Simulation summary

Calculations on a B atom (in B2H6; bonded to 4 H) of reacted B2H6 (rearranged) on bare Ge(100), with buckled dimers (p(2×2)) (coverage 0.78 per nm²) with HSE06 ΔSCF on r2SCAN+rVV10 geometries (remark: not checked against measurements; other products may be lower) yield a B 1s core-level shift with respect to B bound to 4 H and another B in gaseous B2H6 of -3.10 eV.

Calculations on wurtzite-type AlN with boron substituted on 12.5% and yttrium on 12.5% of the cation sites (cell and ions relaxed to zero stress, single Al36B6Y6N48 SQS cell) with DFT (LDA) (remark: the same calculation in r2SCAN+rVV10 missed its lab check) yield a square of the thickness-mode electromechanical coupling factor k_t of 12.3 %.

Calculations on the reaction CH3NC(CH2)NCH2* → CH3NCCH2* + CH2N* on Si-terminated NiSi2(111) with harmonic transition-state theory on rev-vdW-DF2 (remark: this method missed its lab check on barriers) yield a log10(k_1/s⁻¹), forward step, T = 200 °C of 4.5, a log10(k_1/s⁻¹), forward step, T = 300 °C of 6.3, a log10(k_1/s⁻¹), forward step, T = 400 °C of 7.5 and a log10 of the site-normalized backward rate constant in s⁻¹ at unit coverages, 300 °C of 7.4.

With ωB97M-V/SMD//B3LYP-D4, we obtain for peracetic acid oxidation of the Ge-H bond of the germanium model cluster GeH(GeH3)2-H in water (single-step oxidation in 1 M etchant, 3 extra water molecules treated explicitly) (remark: this method missed its lab check; probably too high, as this functional overestimates saddles with a long O-O bond) a free energy barrier from the separated reactants at 25 °C for forming Ge–O and H–O bonds and breaking Ge–H and O–O bonds with transfer of 2 H of 124.7 kJ mol⁻¹.